Calculated properties

With r2SCAN meta-GGA, we obtain for CuSi2P3 in Imm2 a reflectivity for light of wavelength 450 nm of 44 %, a reflectivity for light of wavelength 550 nm of 39 %, a reflectivity for light of wavelength 633 nm of 36 % and a reflectivity for light of wavelength 650 nm of 36 %.